DFT results

Pd6Al5 (No. 71) by HISS -> calculated band gap 0.00 eV
HgPtCl6 (No. 12), 2D sheet, 3-layer slab by HISS -> calculated band gap 3.18 eV
Co3Pt2Cu7 (P2/m) by PBEsol -> calculated band gap 0.00 eV
BaCaZn (C2/m) by HSE06 -> calculated band gap 0.00 eV